First-principles data

| Compound | Symmetry | Case | Theory | Remark | Seebeck coefficient at 900 K (doping 1e+18 per cm³) [μV/K] | Seebeck coefficient at 900 K (doping 1e+19 per cm³) [μV/K] | Seebeck coefficient at 900 K (doping 1e+20 per cm³) [μV/K] | Seebeck coefficient at 900 K (doping 1e+21 per cm³) [μV/K] |
|---|---|---|---|---|---|---|---|---|
| Tl2Se3 | C2/c | electrons | r2SCAN + SOC | The undoped crystal's own electrons and holes change the coefficient by 10 μV/K or more up to 10¹⁸ per cm³ at 900 K, and the second set's often at heavier doping and lower temperature too. Those values hang on the gap, and on giving electrons and holes the same relaxation time. r2SCAN usually makes a gap too narrow. HSE06 gives these bands a gap of 0.97 eV | -410 | -408 | -237 | -98 |